[r2SCAN+rVV10] MgIn4S7 (P-3m1): average net Bader charge per Mg atom = 1.70 e, average net Bader charge per In atom = 1.42 e, average net Bader charge per S atom = -1.05 e
[r2SCAN+rVV10] C8H7NO2S (P21/c): average net Bader charge per C atom = 0.06 e, average net Bader charge per H atom = 0.07 e, average net Bader charge per O atom = -1.35 e, average net Bader charge per N atom = -1.19 e, average net Bader charge per S atom = 2.87 e
[r2SCAN+rVV10] TlSn5Br12 (C2/m): average net Bader charge per Tl atom = 0.68 e, average net Bader charge per Sn atom = 1.23 e, average net Bader charge per Br atom = -0.57 e
[r²SCAN] Nb2CoB2 (P4/mbm): average net Bader charge per Nb atom = 1.29 e, average net Bader charge per Co atom = -0.22 e, average net Bader charge per B atom = -1.18 e
[r²SCAN] CoRu3Al4 (I4/mmm): average net Bader charge per Co atom = -1.20 e, average net Bader charge per Ru atom = -2.32 e, average net Bader charge per Al atom = 2.04 e
[r²SCAN] BaAu9Bi2 (R-3m): average net Bader charge per Ba atom = 1.41 e, average net Bader charge per Au atom = -0.26 e, average net Bader charge per Bi atom = 0.46 e
[r²SCAN] Y3NiZn2 (Pnma): average net Bader charge per Y atom = 1.43 e, average net Bader charge per Ni atom = -1.44 e, average net Bader charge per Zn atom = -1.43 e
[r2SCAN+rVV10] Ca2Au2Bi (Cmmm): average net Bader charge per Ca atom = 1.41 e, average net Bader charge per Au atom = -0.96 e, average net Bader charge per Bi atom = -0.91 e
[r2SCAN+rVV10] ordered Rb0.5K0.5PbBi (Imm2): average net Bader charge per Rb atom = 0.71 e, average net Bader charge per K atom = 0.76 e, average net Bader charge per Pb atom = -0.17 e, average net Bader charge per Bi atom = -0.57 e
[r2SCAN+U] Na3U4O12 (R-3): average net Bader charge per Na atom = 0.89 e, average net Bader charge per U atom = 2.92 e, average net Bader charge per O atom = -1.19 e
[r2SCAN+U] Tl2AgCuF8 (P-1): average net Bader charge per Tl atom = 1.71 e, average net Bader charge per Ag atom = 0.83 e, average net Bader charge per Cu atom = 1.40 e, average net Bader charge per F atom = -0.71 e
[r²SCAN] Rh6IrCu (P4/mmm): average net Bader charge per Rh atom = -0.02 e, average net Bader charge per Ir atom = -0.10 e, average net Bader charge per Cu atom = 0.23 e
[r²SCAN] YCu2Sn2 (P4/nmm): average net Bader charge per Y atom = 1.70 e, average net Bader charge per Cu atom = -0.47 e, average net Bader charge per Sn atom = -0.38 e
[r2SCAN+rVV10] Rb2PH (Pnma): average net Bader charge per Rb atom = 0.75 e, average net Bader charge per P atom = -0.88 e, average net Bader charge per H atom = -0.62 e
[r²SCAN] LaPt2CuGa (I-4m2): average net Bader charge per La atom = 1.70 e, average net Bader charge per Pt atom = -1.19 e, average net Bader charge per Cu atom = 0.15 e, average net Bader charge per Ga atom = 0.54 e
[r²SCAN] Cs2Zr(AsO4)2 (P-3): average net Bader charge per Cs atom = 0.89 e, average net Bader charge per Zr atom = 2.79 e, average net Bader charge per As atom = 2.85 e, average net Bader charge per O atom = -1.28 e
[r²SCAN] Cs3AcF7 (Cm): average net Bader charge per Cs atom = 0.92 e, average net Bader charge per Ac atom = 2.45 e, average net Bader charge per F atom = -0.75 e
[r2SCAN+rVV10] chalcopyrite AgInSe2 (I-42d): average net Bader charge per Ag atom = 0.33 e, average net Bader charge per In atom = 1.14 e, average net Bader charge per Se atom = -0.73 e
[r²SCAN] SrIn6Ga2 (P4/mmm): average net Bader charge per Sr atom = 1.38 e, average net Bader charge per In atom = -0.04 e, average net Bader charge per Ga atom = -0.58 e
[r²SCAN] TaNbPt14 (P4/mmm): average net Bader charge per Ta atom = 1.90 e, average net Bader charge per Nb atom = 1.76 e, average net Bader charge per Pt atom = -0.26 e
[r²SCAN] Zn2In2Bi (P4/mbm): average net Bader charge per Zn atom = -0.09 e, average net Bader charge per In atom = 0.20 e, average net Bader charge per Bi atom = -0.23 e
[r2SCAN+U] Eu2Co3O8 (C2/m): average net Bader charge per Eu atom = 2.06 e, average net Bader charge per Co atom = 1.58 e, average net Bader charge per O atom = -1.11 e
[r²SCAN] Hf2ZrFe4Si4 (Immm): average net Bader charge per Hf atom = 1.56 e, average net Bader charge per Zr atom = 1.60 e, average net Bader charge per Fe atom = -0.21 e, average net Bader charge per Si atom = -0.97 e
[r²SCAN] PdPt3Au (C2/m): average net Bader charge per Pd atom = 0.14 e, average net Bader charge per Pt atom = -0.04 e, average net Bader charge per Au atom = 0.00 e